Calculated properties

Within PBEsol, CsCl-type PdMn (remark: not the ground state) is found to have a density of 9.252 g/cm³, a mean distance to the nearest neighbour of 2.660 Å, a lattice constant a of 3.071 Å and a mean distance from the Pd site to its 8 nearest neighbours of 2.660 Å. In experiments on PdMn (Pm-3m), a = 3.16 Å (β, CsCl type, approximate).
InGaAl2N4 [Cm, no. 8] (+2.4% axial strain along [010] at fixed cross-section) was studied in HSE06@PBE, where its theoretical band gap equals 2.98 eV.
Sr2RuSnO6 [I4/m, no. 87] (under uniaxial strain of +4.5% in the [110] direction) was studied in PBE, where its density of states within about 0.2 eV of the Fermi level equals 0.397 states/eV per atom, its spin polarisation near the Fermi level equals -99.57 % and its largest spin moment on one atom equals 1.360 μB.
Hf2ZrTiO8 [C222] (+3.6% biaxial strain in the (001) plane) was studied in r²SCAN+D3(BJ), where its theoretical band gap equals 3.40 eV.
InGaAsSb [R3m, no. 160] ((0001)-plane biaxial strain: +1.5%) was studied in PBE, where its strain normal to the (0001) plane equals -0.699 %.
A sheet of TiSSe was studied in PBEsol, where its lowest optical phonon at the zone centre (negative if imaginary) equals 126.0 cm⁻¹.
alpha-ZrSi [Pnma, no. 62] was studied in LAK, where its density of states within about 0.2 eV of the Fermi level equals 0.229 states/eV per atom.
Within PET-OMat-S (machine-learned potential), TiW4 [Fmmm, no. 69] ((001)-plane biaxial strain: -0.8%) is found to have a volume of 16.1 Å³ per atom.
Within rigid-ion Morse (force field), MgCoO2 [Pmn21, no. 31] ((010)-plane biaxial strain: +1%) is found to have an energy relative to the unstrained cell of 0.884 meV/atom and a mean in-plane stress, positive in tension of 1.191 GPa.
La2In [P63/mmc, no. 194] was studied in PBE, where its density of states within about 0.2 eV of the Fermi level equals 1.471 states/eV per atom.
Within PBEsol, PbSiGe2 [P-4m2, no. 115] (under uniaxial strain of -0.5% in the [110] direction) is found to have a mean transverse strain of 0.158 %.
SrTiNi2Bi2 [R3m, no. 160] ((0001)-plane biaxial strain: +0.8%) was studied in LDA (remark: doubtful), where its density of states within about 0.2 eV of the Fermi level equals 0.225 states/eV per atom.
PtNiSi2 [Pmn21, no. 31] (+1.5% axial strain along [010] at fixed cross-section) was studied in PBEsol, where its density of states within about 0.2 eV of the Fermi level equals 0.276 states/eV per atom, its energy relative to the unstrained cell equals 2.726 meV/atom and its uniaxial stress, positive in tension equals 4.264 GPa.
Within PBE, WVS4 [R3m, no. 160] (remark: doubtful: it includes the strain energy of another functional's geometry) is found to have a formation energy of -0.88 eV per atom.
AuAgSn [R3m, no. 160] was studied in r2SCAN, where its formation energy equals 0.11 eV per atom.
Within LDA, ScPb2AsO6 [Fm-3m, no. 225] (remark: doubtful: it includes the strain energy of another functional's geometry) is found to have a formation energy of -1.97 eV per atom.
Within PBE, ScBSb2 [Cm, no. 8] is found to have a mean distance from the Sb site to its first shell of neighbours of 2.618 Å.
Within vdW-DF-cx, a sheet of SnNiBr4 is found to have an ionization energy of 5.89 eV.
Within PBE, MgCdSn2O6 [R3, no. 146] ([11-20], [0001] shear strain component = +5.4%) is found to have a mean distance to the nearest neighbour of 2.086 Å, a shortest distance from Sn to its first shell of neighbours of 2.060 Å and a longest distance from Sn to its first shell of neighbours of 2.169 Å.
Within PBE, ZnSn3O4 [P4/mmm, no. 123] is found to have a density of 5.555 g/cm³, a mean distance to the nearest neighbour of 2.176 Å, a lattice constant a of 3.423 Å, a lattice constant c of 12.39 Å and a mean distance from the Zn site to its 6 nearest neighbours of 2.249 Å.
BAl2Sb2As [P3m1, no. 156] was studied in SevenNet-l3i5 (machine-learned potential), where its volume equals 24.0 Å³ per atom.
Nb2W2S5TeSe2 [Pm] was studied in r²SCAN+D3(BJ), where its lattice constant a equals 5.730 Å, its lattice constant b equals 3.257 Å, its lattice constant c equals 13.12 Å, its density equals 6.779 g/cm³, its mean distance to the nearest neighbour equals 2.477 Å and its β of the conventional cell equals 90.55 °.
SrCa [P4/mmm] was studied in SevenNet-0 (machine-learned potential) (remark: without LO-TO splitting), where its highest zone-center phonon equals 114 cm⁻¹.
Within PBE0@PBE, Cs3BrI2 [C2/m, no. 12] (at a pressure of 3 GPa) is found to have a theoretical band gap of 5.57 eV.